Crystal	Space group	Theory	Remark	Total magnetic moment per atom [Bohr magnetons per atom]
tetragonal Sr4SnS5	I4/m	r2SCAN+rVV10	-	0.00
cubic KCu4Se4	Fm-3	r2SCAN+rVV10	-	0.00
hexagonal Ti6Si2B	P-62m	r2SCAN+rVV10	-	0.00
Ba3Ag2Ge2Te	R-3m	DFT-r2SCAN	-	0.09
orthorhombic LaIrH2	Cmcm	DFT-r2SCAN	-	0.00
SnCSb	P-3m1	r2SCAN+rVV10	-	0.00
monoclinic calcium diantimonide	P2_1/m	r2SCAN+rVV10	-	0.00
tetragonal YHCl	P4/nmm	r2SCAN+rVV10	the magnetic order is undecided	0.00
cubic Y2Pt2O7	Fd-3m	DFT-r2SCAN	-	0.00
tetragonal RbScSe4	P4/nbm	r2SCAN+rVV10	-	0.00
BeAl2S4	I-4	r2SCAN+rVV10	-	0.00
tetragonal ordered K0.5Na0.5AlTe2	I422	DFT-r2SCAN	-	0.00